Task: estimate the DFT (LDA) result for the (11-20) surface plane of Al2O3 (aluminium oxide) in R3m, no. 160 (7.5 Å thick film) (remark: doubtful: it includes the strain energy of another functional's geometry).
Answer: surface energy 1.96 J/m2
In experiments on Al2O3 (phase not stated), the mean surface energy is 0.905 J/m² (polycrystal).